Task: estimate the HSE12s result for SiH3I [Pmn21] (on the lattice of SiH3Br).
Answer: calculated minimum direct band gap 4.694 eV

Task: estimate the DD-r2SCANH result for ZrBa2Li2Se5 [C2/m].
Answer: calculated VBM–CBM gap 1.87 eV

Task: estimate the HSE06 hybrid DFT result for HgCu2BrCl2I [P1] (-0.8% biaxial strain parallel to (001)).
Answer: atomic volume 28.4 A^3/atom

Task: estimate the r2SCAN meta-GGA result for BiCaO3 [R3].
Answer: formation enthalpy -2.02 eV atom⁻¹